Q: What does AMSET without the carriers' screening of phonons (r²SCAN's bands fitted to HSE06's, with spin-orbit coupling) give for orthorhombic zinc tin nitride (Pna21)?
A: The AMSET-calculated electron mobility μe at 900 K is 152 cm²/(V s), the AMSET-calculated power factor (PF) at 900 K, maximised over electron concentration is 6.1 μW/(cm K²), the Seebeck coefficient calculated with AMSET at 900 K and an electron concentration of 10¹⁹ cm⁻³ is -182 μV/K, the peak n-type ZT at 900 K with an assumed lattice thermal conductivity is 0.41, the AMSET-calculated n-type mobility at 900 K along the axis with the second-highest mobility is 149 cm²/(V s) and the intrinsic electron–polar-phonon scattering rate at 900 K is 70.8 per ps.

Task: estimate the AMSET without the carriers' screening of phonons (r²SCAN's bands fitted to HSE06's, with spin-orbit coupling) result for HgGeN2 (Pna21).
Answer: AMSET-calculated electron mobility μe at 900 K 77 cm²/(V s), AMSET-calculated power factor (PF) at 900 K, maximised over electron concentration 4.6 μW/(cm K²), Seebeck coefficient calculated with AMSET at 900 K and an electron concentration of 10¹⁹ cm⁻³ -199 μV/K, peak n-type ZT at 900 K with an assumed lattice thermal conductivity 0.32, AMSET-calculated n-type mobility at 900 K along the axis with the second-highest mobility 78 cm²/(V s) and intrinsic electron–polar-phonon scattering rate at 900 K 130.5 per ps

Task: estimate the AMSET without the carriers' screening of phonons (r²SCAN's bands fitted to HSE06's, with spin-orbit coupling) result for alpha-zinc pyrovanadate (C2/c).
Answer: AMSET-calculated electron mobility μe at 900 K 1 cm²/(V s), AMSET-calculated power factor (PF) at 900 K, maximised over electron concentration 1.7 μW/(cm K²), Seebeck coefficient calculated with AMSET at 900 K and an electron concentration of 10¹⁹ cm⁻³ -554 μV/K, peak n-type ZT at 900 K with an assumed lattice thermal conductivity 0.15, AMSET-calculated n-type mobility at 900 K along the axis with the second-highest mobility 1 cm²/(V s) and intrinsic electron–polar-phonon scattering rate at 900 K 740.2 per ps

Q: What does AMSET without the carriers' screening of phonons (r²SCAN's bands fitted to HSE06's, with spin-orbit coupling) give for ilmenite-type zinc metatitanate?
A: The AMSET-calculated electron mobility μe at 900 K is 0.0 cm²/(V s), the AMSET-calculated power factor (PF) at 900 K, maximised over electron concentration is 4.2 μW/(cm K²), the Seebeck coefficient calculated with AMSET at 900 K and an electron concentration of 10¹⁹ cm⁻³ is -644 μV/K, the peak n-type ZT at 900 K with an assumed lattice thermal conductivity is 0.35, the AMSET-calculated n-type mobility at 900 K along the axis with the second-highest mobility is 1 cm²/(V s) and the intrinsic electron–polar-phonon scattering rate at 900 K is 742.5 per ps.

Task: estimate the AMSET without the carriers' screening of phonons (r²SCAN's bands fitted to HSE06's, without spin-orbit coupling) result for K2Sn2O3 (I213) (temperature: 900, bands: hse06, carriers: electrons, doping: 19).
Answer: AMSET-calculated electron mobility μe at 900 K 6 cm²/(V s), AMSET-calculated n-type mobility at 900 K along the axis with the second-highest mobility 6 cm²/(V s), relative contribution of polar optical phonons to electron scattering in the pure crystal at 900 K 97 %, intrinsic electron–polar-phonon scattering rate at 900 K 319.6 per ps, μn from AMSET at 900 K and 10¹⁹ electrons/cm³ 5 cm²/(V s) and AMSET n-type conductivity at 900 K for n = 10¹⁹ cm⁻³ 8 S/cm

Q: What does AMSET without the carriers' screening of phonons (r²SCAN's bands fitted to HSE06's, with spin-orbit coupling) give for SrCa(O2)2 (C2)?
A: The AMSET-calculated electron mobility μe at 900 K is 1 cm²/(V s), the AMSET-calculated power factor (PF) at 900 K, maximised over electron concentration is 3.5 μW/(cm K²), the Seebeck coefficient calculated with AMSET at 900 K and an electron concentration of 10¹⁹ cm⁻³ is -539 μV/K, the peak n-type ZT at 900 K with an assumed lattice thermal conductivity is 0.27, the AMSET-calculated n-type mobility at 900 K along the axis with the second-highest mobility is 0.0 cm²/(V s) and the intrinsic electron–polar-phonon scattering rate at 900 K is 1190.1 per ps.

Task: estimate the AMSET without the carriers' screening of phonons (r²SCAN's bands fitted to HSE06's, with spin-orbit coupling) result for MgIn2O4 (P4122) (temperature: 900, bands: hse06, carriers: electrons, doping: 19).
Answer: AMSET-calculated electron mobility μe at 900 K 20 cm²/(V s), AMSET-calculated n-type mobility at 900 K along the axis with the second-highest mobility 20 cm²/(V s), relative contribution of polar optical phonons to electron scattering in the pure crystal at 900 K 99 %, intrinsic electron–polar-phonon scattering rate at 900 K 298.6 per ps, μn from AMSET at 900 K and 10¹⁹ electrons/cm³ 18 cm²/(V s) and AMSET n-type conductivity at 900 K for n = 10¹⁹ cm⁻³ 28 S/cm

Q: What does AMSET without the carriers' screening of phonons (r²SCAN's bands fitted to HSE06's, with spin-orbit coupling) give for CaMgZnAs2 (P3m1) (temperature: 900, bands: hse06, carriers: electrons, doping: 19)?
A: The AMSET-calculated electron mobility μe at 900 K is 32 cm²/(V s), the AMSET-calculated n-type mobility at 900 K along the axis with the second-highest mobility is 43 cm²/(V s), the relative contribution of polar optical phonons to electron scattering in the pure crystal at 900 K is 90 %, the intrinsic electron–polar-phonon scattering rate at 900 K is 152.3 per ps, the μn from AMSET at 900 K and 10¹⁹ electrons/cm³ is 29 cm²/(V s) and the AMSET n-type conductivity at 900 K for n = 10¹⁹ cm⁻³ is 47 S/cm.

Task: estimate the AMSET without the carriers' screening of phonons (r²SCAN's bands fitted to HSE06's, with spin-orbit coupling) result for CdZn4Se5 (I-4) (temperature: 900, bands: hse06, carriers: electrons, doping: 19).
Answer: AMSET-calculated electron mobility μe at 900 K 92 cm²/(V s), AMSET-calculated n-type mobility at 900 K along the axis with the second-highest mobility 92 cm²/(V s), relative contribution of polar optical phonons to electron scattering in the pure crystal at 900 K 95 %, intrinsic electron–polar-phonon scattering rate at 900 K 116.8 per ps, μn from AMSET at 900 K and 10¹⁹ electrons/cm³ 76 cm²/(V s) and AMSET n-type conductivity at 900 K for n = 10¹⁹ cm⁻³ 122 S/cm

Q: What does AMSET without the carriers' screening of phonons (r²SCAN's bands fitted to HSE06's, with spin-orbit coupling) give for rock-salt CaTe (Fm-3m)?
A: The AMSET-calculated electron mobility μe at 900 K is 15 cm²/(V s), the AMSET-calculated power factor (PF) at 900 K, maximised over electron concentration is 15.6 μW/(cm K²), the Seebeck coefficient calculated with AMSET at 900 K and an electron concentration of 10¹⁹ cm⁻³ is -427 μV/K, the peak n-type ZT at 900 K with an assumed lattice thermal conductivity is 0.79, the AMSET-calculated n-type mobility at 900 K along the axis with the second-highest mobility is 15 cm²/(V s) and the intrinsic electron–polar-phonon scattering rate at 900 K is 306.1 per ps.

Q: What does AMSET without the carriers' screening of phonons (r²SCAN's bands fitted to HSE06's, with spin-orbit coupling) give for CaBiO3 (R3)?
A: The AMSET-calculated electron mobility μe at 900 K is 0.0 cm²/(V s), the AMSET-calculated power factor (PF) at 900 K, maximised over electron concentration is 0.4 μW/(cm K²), the Seebeck coefficient calculated with AMSET at 900 K and an electron concentration of 10¹⁹ cm⁻³ is -561 μV/K, the peak n-type ZT at 900 K with an assumed lattice thermal conductivity is 0.04, the AMSET-calculated n-type mobility at 900 K along the axis with the second-highest mobility is 0.0 cm²/(V s) and the intrinsic electron–polar-phonon scattering rate at 900 K is 1704.1 per ps.

Q: What does AMSET without the carriers' screening of phonons (r²SCAN's bands fitted to HSE06's, with spin-orbit coupling) give for Bi4CdSe7 (P21/m) (temperature: 900, bands: hse06, carriers: electrons, doping: 19)?
A: The AMSET-calculated electron mobility μe at 900 K is 25 cm²/(V s), the AMSET-calculated n-type mobility at 900 K along the axis with the second-highest mobility is 20 cm²/(V s), the relative contribution of polar optical phonons to electron scattering in the pure crystal at 900 K is 94 %, the intrinsic electron–polar-phonon scattering rate at 900 K is 214.4 per ps, the μn from AMSET at 900 K and 10¹⁹ electrons/cm³ is 24 cm²/(V s) and the AMSET n-type conductivity at 900 K for n = 10¹⁹ cm⁻³ is 41 S/cm.

Q: What does AMSET without the carriers' screening of phonons (r²SCAN's bands fitted to HSE06's, with spin-orbit coupling) give for AlThSbO6 (P312)?
A: The AMSET-calculated electron mobility μe at 900 K is 4 cm²/(V s), the AMSET-calculated power factor (PF) at 900 K, maximised over electron concentration is 1.5 μW/(cm K²), the Seebeck coefficient calculated with AMSET at 900 K and an electron concentration of 10¹⁹ cm⁻³ is -339 μV/K, the peak n-type ZT at 900 K with an assumed lattice thermal conductivity is 0.12, the AMSET-calculated n-type mobility at 900 K along the axis with the second-highest mobility is 4 cm²/(V s) and the intrinsic electron–polar-phonon scattering rate at 900 K is 602.6 per ps.

Q: What does AMSET without the carriers' screening of phonons (r²SCAN's bands fitted to HSE06's, with spin-orbit coupling) give for La3GaTe6 (Cmc21)?
A: The AMSET-calculated electron mobility μe at 900 K is 6 cm²/(V s), the AMSET-calculated power factor (PF) at 900 K, maximised over electron concentration is 6.7 μW/(cm K²), the Seebeck coefficient calculated with AMSET at 900 K and an electron concentration of 10¹⁹ cm⁻³ is -461 μV/K, the peak n-type ZT at 900 K with an assumed lattice thermal conductivity is 0.52, the AMSET-calculated n-type mobility at 900 K along the axis with the second-highest mobility is 7 cm²/(V s) and the intrinsic electron–polar-phonon scattering rate at 900 K is 305.4 per ps.

Q: What does AMSET without the carriers' screening of phonons (r²SCAN's bands fitted to HSE06's, with spin-orbit coupling) give for HgZnSeS (R3m)?
A: The AMSET-calculated electron mobility μe at 900 K is 90 cm²/(V s), the AMSET-calculated power factor (PF) at 900 K, maximised over electron concentration is 4.2 μW/(cm K²), the Seebeck coefficient calculated with AMSET at 900 K and an electron concentration of 10¹⁹ cm⁻³ is -180 μV/K, the peak n-type ZT at 900 K with an assumed lattice thermal conductivity is 0.30, the AMSET-calculated n-type mobility at 900 K along the axis with the second-highest mobility is 90 cm²/(V s) and the intrinsic electron–polar-phonon scattering rate at 900 K is 134.5 per ps.

Task: estimate the AMSET without the carriers' screening of phonons (r²SCAN's bands fitted to HSE06's, with spin-orbit coupling) result for Cs2GeSe3 (C2/m).
Answer: AMSET-calculated electron mobility μe at 900 K 0.0 cm²/(V s), AMSET-calculated power factor (PF) at 900 K, maximised over electron concentration 0.4 μW/(cm K²), Seebeck coefficient calculated with AMSET at 900 K and an electron concentration of 10¹⁹ cm⁻³ -484 μV/K, peak n-type ZT at 900 K with an assumed lattice thermal conductivity 0.04, AMSET-calculated n-type mobility at 900 K along the axis with the second-highest mobility 0.0 cm²/(V s) and intrinsic electron–polar-phonon scattering rate at 900 K 1777.6 per ps

Q: What does AMSET without the carriers' screening of phonons (r²SCAN's bands fitted to HSE06's, with spin-orbit coupling) give for LiHgI3 (Cmc21)?
A: The AMSET-calculated electron mobility μe at 900 K is 3 cm²/(V s), the AMSET-calculated power factor (PF) at 900 K, maximised over electron concentration is 3.2 μW/(cm K²), the Seebeck coefficient calculated with AMSET at 900 K and an electron concentration of 10¹⁹ cm⁻³ is -412 μV/K, the peak n-type ZT at 900 K with an assumed lattice thermal conductivity is 0.24, the AMSET-calculated n-type mobility at 900 K along the axis with the second-highest mobility is 4 cm²/(V s) and the intrinsic electron–polar-phonon scattering rate at 900 K is 745.7 per ps.

Task: estimate the AMSET, without screening, in r²SCAN with spin-orbit coupling result for MgBe2Te3 (Cmc21) (temperature: 900, carriers: electrons, doping: 19).
Answer: AMSET-calculated electron mobility μe at 900 K 16 cm²/(V s), Seebeck coefficient calculated with AMSET at 900 K and an electron concentration of 10¹⁹ cm⁻³ -537 μV/K and AMSET-calculated power factor (PF) at 900 K, maximised over electron concentration 46.3 μW/(cm K²)

Q: What does AMSET without the carriers' screening of phonons (r²SCAN's bands fitted to HSE06's, with spin-orbit coupling) give for ZnSb2O6 (P42/mnm)?
A: The AMSET-calculated electron mobility μe at 900 K is 21 cm²/(V s), the AMSET-calculated power factor (PF) at 900 K, maximised over electron concentration is 2.8 μW/(cm K²), the Seebeck coefficient calculated with AMSET at 900 K and an electron concentration of 10¹⁹ cm⁻³ is -254 μV/K, the peak n-type ZT at 900 K with an assumed lattice thermal conductivity is 0.20, the AMSET-calculated n-type mobility at 900 K along the axis with the second-highest mobility is 20 cm²/(V s) and the intrinsic electron–polar-phonon scattering rate at 900 K is 287.9 per ps.

Task: estimate the AMSET without the carriers' screening of phonons (r²SCAN's bands fitted to HSE06's, with spin-orbit coupling) result for Mg2ZnBN3 (P63/mmc).
Answer: AMSET-calculated electron mobility μe at 900 K 26 cm²/(V s), AMSET-calculated power factor (PF) at 900 K, maximised over electron concentration 3.4 μW/(cm K²), Seebeck coefficient calculated with AMSET at 900 K and an electron concentration of 10¹⁹ cm⁻³ -269 μV/K, peak n-type ZT at 900 K with an assumed lattice thermal conductivity 0.25, AMSET-calculated n-type mobility at 900 K along the axis with the second-highest mobility 31 cm²/(V s) and intrinsic electron–polar-phonon scattering rate at 900 K 211.7 per ps

Q: What does AMSET without the carriers' screening of phonons (r²SCAN's bands fitted to HSE06's, with spin-orbit coupling) give for CuZn2AlS4 (I-42m)?
A: The AMSET-calculated electron mobility μe at 900 K is 50 cm²/(V s), the AMSET-calculated power factor (PF) at 900 K, maximised over electron concentration is 5.6 μW/(cm K²), the Seebeck coefficient calculated with AMSET at 900 K and an electron concentration of 10¹⁹ cm⁻³ is -253 μV/K, the peak n-type ZT at 900 K with an assumed lattice thermal conductivity is 0.37, the AMSET-calculated n-type mobility at 900 K along the axis with the second-highest mobility is 49 cm²/(V s) and the intrinsic electron–polar-phonon scattering rate at 900 K is 130.3 per ps.

Task: estimate the AMSET without the carriers' screening of phonons (r²SCAN's bands fitted to HSE06's, with spin-orbit coupling) result for Cd2TeSe (R3m).
Answer: AMSET-calculated electron mobility μe at 900 K 109 cm²/(V s), AMSET-calculated power factor (PF) at 900 K, maximised over electron concentration 4.9 μW/(cm K²), Seebeck coefficient calculated with AMSET at 900 K and an electron concentration of 10¹⁹ cm⁻³ -183 μV/K, peak n-type ZT at 900 K with an assumed lattice thermal conductivity 0.34, AMSET-calculated n-type mobility at 900 K along the axis with the second-highest mobility 111 cm²/(V s) and intrinsic electron–polar-phonon scattering rate at 900 K 106.4 per ps

Q: What does AMSET without the carriers' screening of phonons (r²SCAN's bands fitted to HSE06's, with spin-orbit coupling) give for PbCu2O2 (C2/c)?
A: The AMSET-calculated electron mobility μe at 900 K is 11 cm²/(V s), the AMSET-calculated power factor (PF) at 900 K, maximised over electron concentration is 4.6 μW/(cm K²), the Seebeck coefficient calculated with AMSET at 900 K and an electron concentration of 10¹⁹ cm⁻³ is -346 μV/K, the peak n-type ZT at 900 K with an assumed lattice thermal conductivity is 0.32, the AMSET-calculated n-type mobility at 900 K along the axis with the second-highest mobility is 11 cm²/(V s) and the intrinsic electron–polar-phonon scattering rate at 900 K is 294.1 per ps.

Q: What does AMSET without the carriers' screening of phonons (r²SCAN's bands fitted to HSE06's, with spin-orbit coupling) give for columbite calcium metaniobate?
A: The AMSET-calculated electron mobility μe at 900 K is 0.0 cm²/(V s), the AMSET-calculated power factor (PF) at 900 K, maximised over electron concentration is 1.0 μW/(cm K²), the Seebeck coefficient calculated with AMSET at 900 K and an electron concentration of 10¹⁹ cm⁻³ is -640 μV/K, the peak n-type ZT at 900 K with an assumed lattice thermal conductivity is 0.09, the AMSET-calculated n-type mobility at 900 K along the axis with the second-highest mobility is 0.0 cm²/(V s) and the intrinsic electron–polar-phonon scattering rate at 900 K is 1299.1 per ps.

Q: What does AMSET without the carriers' screening of phonons (r²SCAN's bands fitted to HSE06's, with spin-orbit coupling) give for Ca2BiF (Cmcm) (temperature: 900, bands: hse06, carriers: electrons, doping: 19)?
A: The AMSET-calculated electron mobility μe at 900 K is 20 cm²/(V s), the AMSET-calculated n-type mobility at 900 K along the axis with the second-highest mobility is 18 cm²/(V s), the relative contribution of polar optical phonons to electron scattering in the pure crystal at 900 K is 98 %, the intrinsic electron–polar-phonon scattering rate at 900 K is 260.4 per ps, the μn from AMSET at 900 K and 10¹⁹ electrons/cm³ is 18 cm²/(V s) and the AMSET n-type conductivity at 900 K for n = 10¹⁹ cm⁻³ is 29 S/cm.

Task: estimate the AMSET without the carriers' screening of phonons (r²SCAN's bands fitted to HSE06's, with spin-orbit coupling) result for In4Se3S (P63mc).
Answer: AMSET-calculated electron mobility μe at 900 K 102 cm²/(V s), AMSET-calculated power factor (PF) at 900 K, maximised over electron concentration 5.2 μW/(cm K²), Seebeck coefficient calculated with AMSET at 900 K and an electron concentration of 10¹⁹ cm⁻³ -202 μV/K, peak n-type ZT at 900 K with an assumed lattice thermal conductivity 0.37, AMSET-calculated n-type mobility at 900 K along the axis with the second-highest mobility 95 cm²/(V s) and intrinsic electron–polar-phonon scattering rate at 900 K 90.9 per ps

Task: estimate the AMSET without the carriers' screening of phonons (r²SCAN's bands fitted to HSE06's, with spin-orbit coupling) result for Na3InO3 (P-1).
Answer: AMSET-calculated electron mobility μe at 900 K 6 cm²/(V s), AMSET-calculated power factor (PF) at 900 K, maximised over electron concentration 2.0 μW/(cm K²), Seebeck coefficient calculated with AMSET at 900 K and an electron concentration of 10¹⁹ cm⁻³ -323 μV/K, peak n-type ZT at 900 K with an assumed lattice thermal conductivity 0.15, AMSET-calculated n-type mobility at 900 K along the axis with the second-highest mobility 6 cm²/(V s) and intrinsic electron–polar-phonon scattering rate at 900 K 625.2 per ps

Task: estimate the AMSET without the carriers' screening of phonons (r²SCAN's bands fitted to HSE06's, with spin-orbit coupling) result for Ba4Cu2O7 (C2/m) (temperature: 900, bands: hse06, carriers: electrons, doping: 19).
Answer: AMSET-calculated electron mobility μe at 900 K 0.0 cm²/(V s), AMSET-calculated n-type mobility at 900 K along the axis with the second-highest mobility 0.0 cm²/(V s), relative contribution of polar optical phonons to electron scattering in the pure crystal at 900 K 98 %, intrinsic electron–polar-phonon scattering rate at 900 K 1543.7 per ps, μn from AMSET at 900 K and 10¹⁹ electrons/cm³ 0.0 cm²/(V s) and AMSET n-type conductivity at 900 K for n = 10¹⁹ cm⁻³ 1 S/cm

Q: What does AMSET without the carriers' screening of phonons (r²SCAN's bands fitted to HSE06's, with spin-orbit coupling) give for zinc-blende cadmium selenide (F-43m)?
A: The AMSET-calculated electron mobility μe at 900 K is 102 cm²/(V s), the AMSET-calculated power factor (PF) at 900 K, maximised over electron concentration is 4.6 μW/(cm K²), the Seebeck coefficient calculated with AMSET at 900 K and an electron concentration of 10¹⁹ cm⁻³ is -182 μV/K, the peak n-type ZT at 900 K with an assumed lattice thermal conductivity is 0.32, the AMSET-calculated n-type mobility at 900 K along the axis with the second-highest mobility is 102 cm²/(V s) and the intrinsic electron–polar-phonon scattering rate at 900 K is 117.8 per ps.

Q: What does AMSET without the carriers' screening of phonons (r²SCAN's bands fitted to HSE06's, with spin-orbit coupling) give for Bi2CdO2Se2 (P-4m2) (temperature: 900, bands: hse06, carriers: electrons, doping: 19)?
A: The AMSET-calculated electron mobility μe at 900 K is 18 cm²/(V s), the AMSET-calculated n-type mobility at 900 K along the axis with the second-highest mobility is 19 cm²/(V s), the relative contribution of polar optical phonons to electron scattering in the pure crystal at 900 K is 97 %, the intrinsic electron–polar-phonon scattering rate at 900 K is 317.6 per ps, the μn from AMSET at 900 K and 10¹⁹ electrons/cm³ is 17 cm²/(V s) and the AMSET n-type conductivity at 900 K for n = 10¹⁹ cm⁻³ is 28 S/cm.

Q: What does AMSET without the carriers' screening of phonons (r²SCAN's bands fitted to HSE06's, with spin-orbit coupling) give for Bi3Mo2SbO12 (P1)?
A: The AMSET-calculated electron mobility μe at 900 K is 1 cm²/(V s), the AMSET-calculated power factor (PF) at 900 K, maximised over electron concentration is 1.6 μW/(cm K²), the Seebeck coefficient calculated with AMSET at 900 K and an electron concentration of 10¹⁹ cm⁻³ is -508 μV/K, the peak n-type ZT at 900 K with an assumed lattice thermal conductivity is 0.13, the AMSET-calculated n-type mobility at 900 K along the axis with the second-highest mobility is 1 cm²/(V s) and the intrinsic electron–polar-phonon scattering rate at 900 K is 1181.6 per ps.

Q: What does AMSET without the carriers' screening of phonons (r²SCAN's bands fitted to HSE06's, with spin-orbit coupling) give for Be2SnGeSb4 (I-4)?
A: The AMSET-calculated electron mobility μe at 900 K is 256 cm²/(V s), the Seebeck coefficient calculated with AMSET at 900 K and an electron concentration of 10¹⁹ cm⁻³ is -292 μV/K, the AMSET-calculated n-type mobility at 900 K along the axis with the second-highest mobility is 318 cm²/(V s), the intrinsic electron–polar-phonon scattering rate at 900 K is 15.9 per ps, the relative contribution of polar optical phonons to electron scattering in the pure crystal at 900 K is 87 % and the AMSET n-type conductivity at 900 K for n = 10¹⁹ cm⁻³ is 327 S/cm.